Simulation summary

Compound, Space group, Case, Theory, Remark, Result
4H-carborundum, -, "molybdenum substitutional on silicon (Mo_Si), Si_k site, net magnetic moment 2 μB when the charge is 0 and 3 μB when it is -1", DD-r2SCAN, "the spin is unsure; such barriers missed their lab check, and real ones can be far lower", "classical activation energy for electron capture at charge 0, from the CC diagram 0.00 eV; Marcus-theory energy barrier to electron capture, initial charge 0 0.00 eV"
GaN (gallium mononitride), -, "germanium substitutional on nitrogen (Ge_N), total magnetic moment 1 μB for q = +4 and 2 μB for q = +3, metastable configuration at q = +4", HISS, "it has rearranged away from the named sites; one charge is never the lowest (negative U); the same atoms are lower as another defect; the spin is unsure; a lower electronic state was found; one vibration describes it poorly; from an extrapolated curve; such barriers missed their lab check, and real ones can be far lower", "classical activation energy for electron capture at charge +4, from the CC diagram 0.78 eV"
monoclinic hafnium(IV) oxide, P2₁/c, "cobalt interstitial defect (Coᵢ), N↑ − N↓ equivalent to 1 μB at q = +2 and 2 μB at q = +1", HISS, "a lower electronic state was found; the host also self-traps holes; such barriers missed their lab check, and real ones can be far lower", "hole capture barrier E_b (classical, CCD, initial charge state q = +1) 0.96 eV; E_b (Marcus), hole capture, q = +1 0.86 eV"
monoclinic gallium sesquioxide, -, "nitrogen interstitial defect (Nᵢ), total magnetic moment 1 μB for q = 0 and 0 μB for q = -1, metastable configuration at q = 0", r²SCAN, "the carrier changes its orbital on the way; such barriers missed their lab check, and real ones can be far lower", "classical activation energy for electron capture at charge 0, from the CC diagram 0.01 eV; Marcus-theory energy barrier to electron capture, initial charge 0 0.00 eV"